First-principles data

formula & symmetry & case & theory & remark & result & observed \\
\hline
wurtzite boron nitride & - & (10$\bar{1}$0)-oriented surface, slab thickness = 13.3 Å & GGA-PBE & - & ionisation energy 6.46 eV & - \\
CsRbClI & R3m & (11-20) surface, 5.1 Å film & HSE & - & ionisation energy 6.04 eV & - \\
Zr2Au & I4/mmm & Ga substituting for Au, 1 in 9 & GGA-PBE & - & density of electronic states g(E) within roughly 0.4 eV on either side of the Fermi level 0.744 states/eV per atom & - \\
Sb$_{3}$InGa$_{2}$Se$_{6}$Te$_{3}$ & - & nanosheet & DFT-LDA & doubtful & CBM depth below vacuum 4.51 eV & - \\
Cs$_{3}$Rb$_{3}$Cl$_{3}$IBr$_{2}$ & Cmm2, No. 35 & - & RPBE & - & theoretical largest spacing between adjacent energy levels near the Fermi level 4.694 eV; theoretical E$_{LUMO}$ − E$_{HOMO}$ 4.694 eV & - \\
Zn$_{6}$SSe$_{5}$ & P3m1, No. 156 & neutral Se vacancy (site 2 of 5), 36-site supercell, all Δμ = 0 relative to the elemental phases & PET-OMAD-S (machine-learned potential) & - & defect formation energy 3.53 eV & - \\
Mo3ReTe8 & Pmm2 & Sb substituting for Te (site 4 of 4), 6.25% Sb & r²SCAN & - & density of electronic states g(E) within roughly 0.4 eV on either side of the Fermi level 0.394 states/eV per atom & - \\
In$_{3}$Al$_{2}$P$_{2}$As$_{3}$ & Cm, No. 8 & (010)-oriented surface, slab thickness = 6.2 Å & HSE06@PBE & - & ionisation energy 5.69 eV & - \\
ZrTiSi$_{4}$ & Pmmn, No. 59 & (010)-oriented surface, slab thickness = 3.6 Å & DFT-LDA & - & E$_{surf}$ 1.88 J/m² & - \\
Cd5S3SeTe & R3m & - & PET-OMat-S (machine-learned potential) & - & volume 28.8 Å^3/atom & - \\
aluminium nitride & - & (11$\bar{2}$0)-oriented surface, slab thickness = 4.7 Å & GGA-PBE & - & ionisation energy 5.36 eV & AlN (P63mc): ionisation energy 9.5 eV (air-exposed epitaxial film, unchanged after sputter and anneal, synchrotron ARUPS) \\
collapsed tetragonal calcium iron arsenide & I4/mmm, No. 139 & (101)-oriented surface, slab thickness = 11.0 Å & GGA-PBEsol & doubtful & E$_{surf}$ 1.65 J/m² & - \\